Simulation summary

| Formula | Space group | Functional | Result |
|---|---|---|---|
| VAuGa | P21/m | DFT (r2SCAN) | absolute value of the spin moment μS at the V site (SOC included) 1.57 Bohr magnetons |
| Mg3Sn5 | Cmmm | DFT (r2SCAN) | crystal density 5.62 g cm⁻³ |
| Ag2BaZn3 | P6/mmm, no. 191 | DFT (r2SCAN) | Vzz at the Ba nucleus 7.31 ×10²¹ V/m²; η of the EFG at Ba 0.00; absolute value of the nuclear quadrupole coupling constant of barium 41.7 MHz; highest nuclear quadrupole resonance frequency of barium 20.9 MHz; Vzz at the Ag nucleus -6.43 ×10²¹ V/m²; η of the EFG at Ag 0.00 |
| RuY3Zn | Fmmm, no. 69 | DFT (r2SCAN) | unscreened plasma energy of the conduction electrons 3.04 eV; lowest of the three principal unscreened plasma energies 2.68 eV; ħω of the lowest plasmon 12.61 eV; localized surface plasmon resonance quality factor −ε1/ε2 at 633 nm 0.04; αs (opaque sample) 43 %; daylight transmittance of a 10 nm film 26 % |